Compound & Theory & Remark & Thermodynamic energy threshold E_thr at 0 K [eV] \\
\hline
gas-phase ion-pair formation e⁻ + TiCl(OMe) → TiCl⁺ + OCH3⁻ + e⁻ & r2SCAN-D4//ωB97X-D3(BJ) & not checked against measurements & 10.47 \\